Simulation summary

| Formula | Symmetry | Case | Functional | Remark | Result |
|---|---|---|---|---|---|
| Y2CuAuAl6 intermetallic | P4mm | - | r²SCAN | - | electron-phonon resistivity at 300 K 16 micro-ohm cm |
| BaLaMgNbO6 | F-43m | - | r²SCAN | - | E_hull 61 meV/atom; E_coh 6.37 eV/atom; ρ_calc 6.24 g/cc |
| Cu2LaO2Se2Y | P4mm | - | r²SCAN | - | powder d_eff 4.42 pm/V; maximum SHG coefficient d for parallel pump and harmonic polarizations 5.23 pm/V; Miller's ratio 0.019 pm/V |
| BaNiC2 (barium nickel carbide) | Amm2 | at 600 K | r²SCAN | - | third-order force as a percentage of the second-order force for classical thermal displacements 26; four-phonon share of heat-carrying phonon scattering in per cent 12; off-diagonal contribution to lattice thermal conductivity in percent 2 |
| NiRhAs (nickel rhodium arsenide) | P4/nmm | n-type conduction | r2SCAN+SOC | The undoped crystal's own electrons and holes change the coefficient by 10 μV/K or more up to 10²¹ per cm³ at 300 K, up to 10²¹ at 600 K and up to 10²¹ at 900 K, and the second set's often at heavier doping and lower temperature too. Those values hang on the overlap, and on giving electrons and holes the same relaxation time. r2SCAN can close a real gap. HSE06 gives these bands no gap | maximum PF/τ at 300 K 0.58 ×10¹⁰ W/(m K² s); maximum PF/τ at 600 K 2.3 ×10¹⁰ W/(m K² s); maximum PF/τ at 900 K 4.8 ×10¹⁰ W/(m K² s) |
| DyMnO3 | Pnma | - | r2SCAN+U | 4f levels left out | theoretical E_g (direct) 0.53 eV |
| Cd(C4H3N2Cl)2(SCN)2 | P-1 | n-type conduction | r2SCAN+SOC | - | Seebeck coefficient at 600 K and a carrier concentration of 1e+18 cm⁻³ -714 μV K⁻¹; Seebeck coefficient at 600 K and a carrier concentration of 1e+19 cm⁻³ -515 μV K⁻¹; Seebeck coefficient at 600 K and a carrier concentration of 1e+20 cm⁻³ -318 μV K⁻¹; Seebeck coefficient at 600 K and a carrier concentration of 1e+21 cm⁻³ -129 μV K⁻¹ |
| NiPtSi2 (nickel platinum silicide) | P21/m | - | PBEsol+SOC | - | relative increase in electrical resistivity with temperature at 300 K 0.38 % per K; ρ(77 K) 3.1 micro-ohm cm; electrical resistivity ρ at 300 K of a 8 nm wire oriented along the most favourable of the three axes 33 micro-ohm cm; current-weighted carrier mean free path ℓ (300 K) 7.2 nm; τ_Drude (300 K) 11 fs; κ_el at 300 K from the Wiedemann–Franz relation 34 W/m-K |
| LaCuF6 (lanthanum copper fluoride) | R-3 | - | r2SCAN and HSE06 | - | electronic dielectric constant 2.68; lattice contribution to the static dielectric constant 6.57; RI 1.64; n_max − n_min 0.044; reflectivity below the band gap 0.058; electronic contribution to the polarizability 9.89 Å³ per formula unit |
| EuGeLi2S4 | I-42m | - | r²SCAN | - | vibrational free energy F_vib at T = 50 K 42 meV/atom; vibrational free energy F_vib at T = 100 K 39 meV/atom; vibrational free energy F_vib at T = 200 K 24 meV/atom; vibrational free energy F_vib at T = 298 K 0.0 meV/atom; vibrational free energy F_vib at T = 600 K -116 meV/atom; vibrational free energy F_vib at T = 1000 K -329 meV/atom |
| SnI2 (tin iodide) | C2/m | - | r2SCAN+rVV10 | - | Sn-projected ⟨ω_ph⟩ 70 cm^-1; I-projected ⟨ω_ph⟩ 70 cm^-1 |
| FeMgO14P4V | P1 | - | r2SCAN+U | without LO-TO splitting | maximum zone-center phonon frequency (no LO-TO splitting) 1247 cm^-1 |